Q: What does r²SCAN+U give for Fe2O3 (Pna21)?
A: The theoretical density is 4.97 g/cm³ and the formation energy ΔEcp relative to the most competing phases is 34 meV atom⁻¹.
When Fe2O3 (R-3c) is measured, the density is 5.3 g/cm³ (native mineral).

Q: What does r²SCAN give for K4O3Rb2 (Cmcm)?
A: The magnetization M is 0.00 μB/atom.